Calculated properties

Crystal  Functional  Result
Ge migration along the NH–Si⁴⁺–O path (NH replacing O) at the Si(001)/SiO₂ interface (model A, around site 28, Si–O–Si angles of 148° and 148°)  PET-MAD (a learned potential)  net energy change on hopping -0.842 eV; activation energy for migration 0.345 eV
Te diffusion (q = +1) via the O–Si⁴⁺–O path around site 21 (∠Si–O–Si = 150° and 141°) in Si(001)/SiO₂ interface model B at a strain of -1.5%  PET-MAD (a learned potential)  net energy change on hopping -1.03 eV; activation energy for migration 0.115 eV
Sb for Si in plane 4 (site 1, with 4 Si as neighbours) at a contact of amorphous Ni0.50Si0.50 on Si, sample 1  DFT-r2SCAN  excess volume introduced by the dopant 7.24 Å3; residual ΔE after dopant removal 0.0014 eV; magnitude of the irreversible volume change left after dopant removal 0.067 Å3
oxygen on a monolayer of Ag on Ir(111) at +2% strain  PET-MAD (a learned potential)  energy of adsorption of oxygen at 1/4 ML surface coverage -1.29 eV; differential O adsorption energy from 1/4 to 1/2 ML 0.0767 eV; E_ads(O) from 1/2 to 1 ML 1.21 eV; O–surface stretching frequency at 1/4 ML 428 cm-1
Pb hopping along O-Si⁴⁺-O at a Si(001)/SiO2 interface, model A (around 8: Si-O-Si 134° and 125°) at +0.7% strain  r²SCAN (VASP, on a learned potential's structure)  formation energy E_f relative to the atom in bulk crystalline Si 2.93 eV; net energy change on hopping -0.848 eV
O on Ir(111) under +1% strain  HSE06 (our DFT code, free layers: 2, k points: 12, layers: 6)  energy of adsorption of oxygen at 1/4 ML surface coverage -1.66 eV; ΔWF at 1/4 ML coverage 0.32 eV
oxygen on Cu(111) at +10% strain  PET-MAD (a learned potential)  energy of adsorption of oxygen at 1/4 ML surface coverage -3.17 eV; differential O adsorption energy from 1/4 to 1/2 ML -2.14 eV; E_ads(O) from 1/2 to 1 ML -0.416 eV; O–surface stretching frequency at 1/4 ML 191 cm-1
substitutional boron impurity at the amorphous-Ti₀.₃₃Si₀.₆₇-on-Si contact (sample 3, atomic plane 1, Si site 2, first shell of 1 Ti and 4 Si)  r²SCAN (our DFT code, on VASP's structure)  segregation energy relative to the bulk -0.447 eV; electron injection barrier shift -0.019 eV
Sb hopping along O-Si⁴⁺-O in amorphous SiO2, model A (around 53: Si-O-Si 132° and 145°)  PET-MAD (a learned potential)  formation energy E_f relative to the atom in bulk crystalline Si 2.33 eV; net energy change on hopping 0.745 eV; activation energy for migration 1.31 eV
oxidative addition of the H₃Sn–Cl bond to GeH(OH)  ωB97M-V (Psi4)  BE of the complex 36.24 kJ/mol; E(TS) − E(separated reactants) for insertion 11.40 kJ/mol; product energy relative to separated reactants -105.07 kJ/mol
substitutional Sb on Ge site 3 of plane 5, with 2 Ge and 2 Si nearest neighbors, in sample 2 of an amorphous Ti₀.₅₀(Si,Ge)0.50 contact to Si₀.₅Ge₀.₅  r²SCAN (VASP, relaxed, k points: 4, spin orbit: False)  segregation energy relative to the bulk -0.255 eV; electron injection barrier shift -0.679 eV; excess volume introduced by the dopant 8.05 Å3
O₂ on O-precovered 1 ML Zn/Re(0001) (1/4 ML O, -2.5% strain)  PET-MAD (a learned potential, free layers: 2, layers: 4)  O₂ dissociation energy barrier ΔE‡ 0.00 eV; energy of dissociative adsorption of O₂ -5.81 eV
Σ27(115) CSL boundary in rhodium with Si interstitials in voids 1 and 2  LDA (CP2K, on a learned potential's structure)  specific grain boundary resistance 1.037 fΩ m²
Ga for Si in plane 3 (site 1, with 4 Si as neighbours) at a contact of amorphous Ti0.50Si0.50 on Si, sample 26  a tunnelling model on r²SCAN (our DFT code, on VASP's structure)  log10 of the specific contact resistance in Ω cm² -8.86
In_Si at the a-Ti₀.₅₀Si₀.₅₀/Si contact (plane 3, site 2, 4 Si neighbours, sample 1)  DFT-r2SCAN  excess volume introduced by the dopant 5.67 Å3; residual ΔE after dopant removal 6e-05 eV; magnitude of the irreversible volume change left after dopant removal 0.030 Å3
Σ9(114) GB in molybdenum containing a monovacancy at the small-volume site  LDA (CP2K, unrelaxed, minimal basis)  specific grain boundary resistance 0.8151 fΩ m²
single Ge hop across site 26 of non-crystalline SiO₂ model G (Si⁴⁺-O-Si⁴⁺ pathway, Si-O-Si = 131°)  PET-MAD (a learned potential)  net energy change on hopping 0.0499 eV; activation energy for migration 1.56 eV
(101̄3) GB in Ru with S substituting for Ru at the site of large Voronoi volume  DFT-r2SCAN  grain boundary segregation energy per defect -0.841 eV; grain boundary energy per unit area 0.189 J m⁻²; GB excess volume 0.832 Å; specific grain boundary resistance 0.5941 fΩ m²
O₂ on a Pt monolayer on Pd(111) with 3/8 ML of preadsorbed O next to the pair  PET-MAD (a learned potential)  O₂ dissociation energy barrier ΔE‡ 0.11 eV; energy of dissociative adsorption of O₂ -1.29 eV
Ru (112̄1) grain boundary with S at interstitial site 1 and O at interstitial site 3  DFT-r2SCAN  grain boundary segregation energy per defect -1.50 eV; grain boundary energy per unit area -1.28 J m⁻²; GB excess volume 1.15 Å; specific grain boundary resistance 1.036 fΩ m²
formation of H₃Si–AlF–SiH₂OH from AlF and H₃Si–SiH₂OH by insertion  ωB97M-V (Psi4, def2-TZVPD)  product energy relative to separated reactants -32.08 kJ/mol; singlet–triplet splitting of the attacking species 357.45 kJ/mol
O on a monolayer Al skin over a Re interlayer on Al(111)  BEEF-vdW (VASP)  energy of adsorption of oxygen at 1/4 ML surface coverage -4.17 eV; O–surface stretching frequency at 1/4 ML 446 cm-1
oxygen on a monolayer of Mo on Re on Mo(110) at +6% strain  PET-MAD (a learned potential)  energy of adsorption of oxygen at 1/4 ML surface coverage -5.37 eV; differential O adsorption energy from 1/4 to 1/2 ML -5.03 eV; E_ads(O) from 1/2 to 1 ML -4.42 eV; O–surface stretching frequency at 1/4 ML 457 cm-1
single molecule of H₂FSi-OCF₃  CCSD(T) at the basis limit  BDE(Si–O) 5.799 eV; energy change on reaction with one fluorine atom -1.150 eV; reaction energy ΔEr with CF• -2.403 eV